Calculated properties

r2SCAN+D3(BJ) predicts that orthorhombic C3H5N3O8 [No. 36] (at 8 GPa) (remark: doubtful) has an electron effective mass of 6.52 mₑ.
DFT-r2SCAN predicts that tetragonal LaGa3 [No. 139] has a formation energy per atom of -0.49 eV atom⁻¹.
DFT-PBEsol gives YSn2 [I41/amd] a mean atomic volume of 27.7 Å³/atom.
DFT-PBEsol gives PtNi3Cu2 [P-3m1] a mean atomic volume of 11.5 Å³/atom.
DFT-PBEsol gives rhombohedral TiNb2MoO6 [No. 146] (on the lattice of TiV2MoO6) a reflectivity at 589 nm of 46.01 %, a n at 589 nm of 3.009, an optical constant k at λ = 589 nm of 2.494, a n at 193 nm of 2.000 and an optical constant k at λ = 193 nm of 0.994.
PBEsol+DMFT predicts that trigonal Mn2Co3Ge [No. 164] (at 6 GPa) has a maximum dynamically screened moment of a d shell in the paramagnetic state of 3.331 μ_B and a largest instantaneous d-shell magnetic moment of 3.529 μ_B.
MS2 gives monoclinic GeSi5 [No. 13] (+3% biaxial strain in the (001) plane) a mean atomic volume of 21.2 Å³/atom.
DFT-PBEsol gives tetragonal TaCo6Cu [No. 123] (+3% uniaxial strain along [001]) an a of 3.541 Å, a cell parameter along the c axis of 7.278 Å, a mass density of 10.88 g/cm3, a mean nearest-neighbor separation of 2.489 Å, a minimum first-shell distance around Ta of 2.504 Å and a maximum distance from Ta to its first-shell neighbors of 2.594 Å.
DFT-r2SCAN gives orthorhombic Au2CdGeS4 [No. 31] an a of 7.873 Å, a b-axis length of 7.204 Å, a cell parameter along the c axis of 6.587 Å, a mass density of 6.287 g/cm3, a mean nearest-neighbor separation of 2.297 Å and a minimum first-shell distance around Cd of 2.542 Å.
DFT-r2SCAN gives tetragonal CaRhCoP2 [No. 119] (at 4 GPa) an average DOS within approximately ±0.2 eV of the Fermi level of 0.443 states/eV per atom, a spin polarisation of the electronic states near the Fermi level of 25.48 % and a maximum atom-resolved spin moment of 1.022 μ_B.
revTPSS predicts that Nb5Mn4Ru [P4/mmm] has an average DOS within approximately ±0.2 eV of the Fermi level of 0.469 states/eV per atom.
PET-OMat-S (machine-learned potential) predicts that orthorhombic GdPdAl [No. 62] has a mean atomic volume of 20.6 Å³/atom.
DFT-PBEsol predicts that tetragonal CaOsFeP2 [No. 119] has a mean atomic volume of 15.0 Å³/atom.
DFT-r2SCAN predicts that rhombohedral Rb3VSeTe3 [No. 160] has a calculated minimum direct band gap of 0.964 eV.
SG4 predicts that A15 Nb3Ge (-1% biaxial strain in the (111) plane) (remark: doubtful: the cells may differ in a second way, such as a distortion that only some of them made, so their differences needn't come from the stated change) has an average DOS within approximately ±0.2 eV of the Fermi level of 1.324 states/eV per atom.
DFT-r2SCAN predicts that monoclinic Zr2TiWN4 [No. 12] (-0.5% biaxial strain in the (100) plane) has a mean atomic volume of 10.8 Å³/atom.